compound, space group, case, functional, remark, result
LiAgSbNbO6, R3, -, r2SCAN, -, calculated band gap 2.2 eV
MnFePtNi, Pmm2, (010)-plane biaxial strain: +1%, PBE, doubtful, calculated band gap 0.0 eV
Sn2S3Se, P3m1, -, rev-vdW-DF2, -, electronic DOS in a window of about ±0.2 eV centered on the Fermi energy 0.393 states/eV per atom
PbSiCSn, P3m1, -, rVV10, -, ρ_calc 7.020 g/cm^3; mean nearest-neighbour distance 2.372 Å; unit-cell parameter a 3.308 Å; c-axis lattice parameter 27.41 Å; first-shell ⟨d⟩ at the Pb site 3.150 Å